(0001) face of beta-Si3N4 carrying 6.0 NH2 sites and 6.0 NH sites per nm², band of the Si-N stretch of NH2 bonded to Si (mixed with the motion of the slab's own bonds; 7 modes per cell) at the reacting site before the step N-H* + MoF6 → N-MoF5* + HF, 1.5 nm² cell
functional: r2SCAN+rVV10
remark: other bonds also changed, which the equation doesn't show
average length of the bonds undergoing the stretching vibration: 1.728 Å
bond-parallel Cartesian force constant k_∥ between the two bonded atoms: 20.2 eV/Å²

α-cristobalite SiO2(101) with 4.9 single silanols per nm², band of the O-C stretch of CH3 bonded to O (the lower in wavenumber of 2 such; one mode per cell) at the reacting site after the step Hf-O-H* + Ti(OMe)4 → Hf-O-Ti(OMe)3* + MeOH (earlier: HfCl4 binds at O-H and loses Cl as HCl, then H2O replaces the grafted group's Cl with OH, releasing HCl (three times)), 1.6 nm² cell
functional: DFT-PBEsol
remark: the product may have lower forms
average length of the bonds undergoing the stretching vibration: 1.416 Å

adsorbate-free Ru(0001), band of the C-O stretch of O bonded to C and Ru (the lower in wavenumber of 2 such; one mode per cell) at the reacting site before the step W(CO)5* → W(CO)4* + CO* (earlier: W(CO)6 dissociates at its bond to CO), 1.0 nm² cell
functional: rev-vdW-DF2
average length of the bonds undergoing the stretching vibration: 1.237 Å

bare Mo(110), band of the Mo-F stretch of F bonded to Mo and W (4 modes per cell) at the reacting site after the step WF6 → WF5* + F*, 1.1 nm² cell
functional: r2SCAN+rVV10
remark: the product may have lower forms
average length of the bonds undergoing the stretching vibration: 2.208 Å
bond-parallel Cartesian force constant k_∥ between the two bonded atoms: 4.0 eV/Å²
contribution of the assigned motion to the band: 77 %

hydroxylated m-HfO2(-111) with 2.3 terminal and 2.3 bridging OH groups per nm², band of the O-H stretch of OH bonded to Hf (one mode per cell) at the reacting site before the step OH* + MeSO3H → O3SMe* + H2O, 1.3 nm² cell
functional: r2SCAN+rVV10
average length of the bonds undergoing the stretching vibration: 0.961 Å
bond-parallel Cartesian force constant k_∥ between the two bonded atoms: 49.7 eV/Å²

clean Si(001)-2×1, band of the symmetric Si-Cl stretch of Cl bonded to Si (mixed with the motion of the slab's own bonds; Ge-Si stretch of Si bonded to three Cl and Ge; the lower in wavenumber of 2 such; one mode per cell) at the reacting site after the step SiHCl3(g) → SiCl3* + H* (at the two atoms of one dimer (bare Si and bare Ge)), 2.4 nm² cell
functional: r2SCAN+rVV10
remark: the product may have lower forms
average length of the bonds undergoing the stretching vibration: 2.047 Å
bond-parallel Cartesian force constant k_∥ between the two bonded atoms: 14.6 eV/Å²

clean p(2×2)-reconstructed Ge(100) surface with asymmetric dimers, band of the Hf-N stretch of N bonded to two C, Ge and Hf (mixed with the skeletal bend at N bonded to two C, Ge and Hf; skeletal bend at Ge bonded to three Ge and N; one mode per cell) at the reacting site after the step Hf(NMe2)4 → Hf(NMe2)3* + NMe2*, 1.3 nm² cell
functional: r2SCAN+rVV10
remark: the product may have lower forms
average length of the bonds undergoing the stretching vibration: 2.226 Å
bond-parallel Cartesian force constant k_∥ between the two bonded atoms: 7.8 eV/Å²
contribution of the assigned motion to the band: 35 %

OH-terminated amorphous InGaZnO4 (6.9 OH nm⁻²), band of the O-C stretch of CH bonded to two C and O (mixed with the C-C stretch of CH3 bonded to C; one mode per cell) at the reacting site after the step O-AlMe(OiPr)* + H2O → O-Al(OH)(OiPr)* + CH4 (earlier: AlMe2(OiPr) monomer binds at O-H and loses Me as CH4), 1.2 nm² cell
functional: rev-vdW-DF2
remark: one small patch, and a learned potential made the glass; the product may have lower forms
average length of the bonds undergoing the stretching vibration: 1.469 Å

hydroxylated α-Al2O3(1-102), with 4.1 terminal OH and 4.1 bridging OH per nm², band of the Al-O stretch of O bonded to three Al and Hf (mixed with the Al-O stretch of OH bonded to Al; one mode per cell) at the reacting site after the step O-H* + HfCl4 → O-HfCl3* + HCl, 1.2 nm² cell
functional: DFT-PBEsol
remark: the product may have lower forms
average length of the bonds undergoing the stretching vibration: 1.881 Å

clean AlN(10-10), band of the Si-N stretch of N bonded to three Al and Si (mixed with the symmetric Al-N stretch of N bonded to three Al and Si; skeletal bend at Al bonded to four N; one mode per cell) at the reacting site after the step SiMe3(NMe2) → SiMe3* + NMe2*, 0.9 nm² cell
functional: rev-vdW-DF2
remark: the product may have lower forms
average length of the bonds undergoing the stretching vibration: 1.790 Å

adsorbate-free W(110), band of the symmetric Mo-F stretch of F bonded to Mo and W (mixed with the W-F stretch of F bonded to Mo and W; one mode per cell) at the reacting site after the step MoF6 → MoF5* + F*, 1.1 nm² cell
functional: rev-vdW-DF2
remark: the product may have lower forms
average length of the bonds undergoing the stretching vibration: 2.057 Å